| formula | symmetry | method | remark | alloy formation enthalpy from the I-4 parent compounds AgAlSiTe4 and AgAlSiSe4 [meV atom⁻¹] |
|---|---|---|---|---|
| AgAlSiTe3Se | P1 | HSE06 | doubtful: it includes the strain energy of another functional's geometry | 8.963 |